Computed values

clean RuAl(110), surface Ru atom (bonded to 6 Al and 4 Ru, and to Si of the adsorbate; 0.1 Å above the adsorbate-free surface's top heavy atom; one of 2 alike) beside intact adsorbed SiCl2, θ = 1.00 nm⁻² by r2SCAN ΔSCF on r2SCAN+rVV10 geometries (remark: its lab check passed, but had no case like this; at best metastable, as a reacted form is lower) => Ru 3d5/2 binding energy shift relative to the substrate peak 0.12 eV, Ru 3d5/2 XPS shift due to initial-state effects, measured from the substrate's own peak 0.13 eV, Ru 3d5/2 final-state shift vs. the substrate line -0.01 eV